Calculated properties

ReAsS in Pmn21 by HSE06 → calculated electronic band gap 0.00 eV
Bi2Rb3As5 in P41 by HSE06 → calculated electronic band gap 1.59 eV